| Formula | Case | Theory | Remark | Result |
|---|---|---|---|---|
| reaction SiC* → C* + Si* on Si-terminated PtSi(011) (axes b < a < c) | - | rev-vdW-DF2 | not checked against measurements | ΔE_r (each adsorbed species calculated separately) 0.85 eV |
| otherwise H-covered Si(110) | reaction SiH2CH3* + H* → SiH2* + CH4(g) (elimination from an adsorbed fragment; the group's CH3 leaves with the other site's H) at two bonded surface atoms (Si-SiH2CH3 and Si-H), 1.25 nm² cell | rev-vdW-DF2//r²SCAN+rVV10 | not checked against measurements; the path's product lies well above the lowest | reaction energy (to the adsorbed products, before desorption) 1.92 eV |
| reaction MoCp2* + O* → Mo(cyclo[CCHCHCHCH])(Cp)* + OH* on Mo(111) | - | rev-vdW-DF2 | this method puts whole depositions too far uphill | ΔE_r (each adsorbed species calculated separately) 0.43 eV |
| surface reaction SiHBr3(ads) → SiBr3(ads) + H(ads) on C49-TiSi2(021) with Si termination (lattice parameters a < c < b) | - | r²SCAN+rVV10//rev-vdW-DF2 | not checked against measurements | ΔE_r (each adsorbed species calculated separately) -1.07 eV |